Simulation summary

MoOCl4 on Cl/Mo(110) at an Cl precoverage of 5.3 atoms/nm² (1.12 nm² cell) was studied in r²SCAN+rVV10//rev-vdW-DF2 (remark: the same calculation in rev-vdW-DF2 missed its lab check on clean surfaces; the layer rearranges into a higher form than its reference, and a lower one may exist; it may split as it lands), where its chemisorption or physisorption energy (negative if bound) equals -5.10 eV.

A Ga atom (bonded to 4 O at 1.84 to 1.91 Å) in non-crystalline In–Ga–Zn oxide with [In]:[Ga]:[Zn] = 1:1:2 (defect-free, quenched sample 6) was studied in r2SCAN (remark: such values missed their lab check; a learned potential made the glass), where its ⁷¹Ga quadrupolar coupling constant C_Q equals 6.2 MHz and its asymmetry parameter η of the electric field gradient tensor equals 0.70.